First-principles data

elementary step MoO<sub>2</sub>Br<sub>2</sub>* → MoOBr<sub>2</sub>* + O* on Br-covered Mo(110) with 5.3 preadsorbed Br atoms per nm², cell cross-section 1.12 nm^2
functional: r²SCAN+rVV10//rev-vdW-DF2
remark: the same calculation in rev-vdW-DF2 missed its lab check on clean surfaces' barriers; the layer rearranges into a higher form than its reference, and a lower one may exist; the saddle has no imaginary mode on a rigid slab
activation energy (E<sub>a</sub>) relative to the adsorbed reactant state: 0.16 eV

the reaction CCHCO* → CHC* + CO* on Ru(0001)
functional: optB88-vdW//rev-vdW-DF2
remark: the same calculation in rev-vdW-DF2 missed its lab check
activation energy (E<sub>a</sub>) relative to the adsorbed reactant state: 0.91 eV

the reaction CHCCHCHC* → CCHCHC* + CH* on Rh(111)
functional: RPBE//rev-vdW-DF2
activation energy (E<sub>a</sub>) relative to the adsorbed reactant state: 0.88 eV